Calculated properties

Calculations on a (11-22)-oriented surface of lead bismuth oxide (PbBi<sub>2</sub>O<sub>6</sub>) in P-31m, no. 162 with r2SCAN+rVV10 yield an ionisation potential from a semi-local functional of 6.25 eV and an electron affinity χ from a semilocal functional of 5.54 eV.
Calculations on Al<sub>2</sub>Cu<sub>2</sub>SeS<sub>3</sub>(100) surface in Pm, no. 6 (against: TiO2) with r2SCAN+rVV10 yield an ionisation potential from a semi-local functional of 4.92 eV and an electron affinity χ from a semilocal functional of 3.21 eV.
Calculations on a (0001)-oriented surface of mercury chloride (HgCl<sub>2</sub>) in P-3m1, no. 164 with r2SCAN+rVV10 yield an ionisation potential from a semi-local functional of 7.93 eV and an electron affinity χ from a semilocal functional of 5.45 eV.
With r2SCAN+rVV10, we obtain for a (11-20)-oriented surface of lead platinum fluoride (PbPtF<sub>6</sub>) in R-3, no. 148 an ionisation potential from a semi-local functional of 8.59 eV and an electron affinity χ from a semilocal functional of 6.04 eV.
Calculations on a (0001)-oriented surface of cadmium chloride (CdCl<sub>2</sub>) in R-3m, no. 166 with r2SCAN+rVV10 yield an ionisation potential from a semi-local functional of 8.26 eV and an electron affinity χ from a semilocal functional of 4.15 eV.
Calculations on half-Heusler IrHfSb(110) surface with r2SCAN+rVV10 yield an ionisation potential from a semi-local functional of 4.46 eV and an electron affinity χ from a semilocal functional of 3.06 eV.
Calculations on TaOF<sub>2</sub>(100) surface in C2/m, no. 12 with r2SCAN+rVV10 yield an ionisation potential from a semi-local functional of 5.83 eV and an electron affinity χ from a semilocal functional of 5.28 eV.
Calculations on the (100) surface of CuGaSnSe4 in I-4 (against: TiO2) with r2SCAN+rVV10 yield an ionisation potential from a semi-local functional of 5.88 eV and an electron affinity χ from a semilocal functional of 5.11 eV.